Simulation summary

Within B3LYP, Ca₂VN₃ [No. 15] is found to have a computed band-gap energy of 3.19 eV.

Within GW (G₀W₀@PBE), InAlO₃ [No. 194] is found to have a computed band-gap energy of 4.08 eV.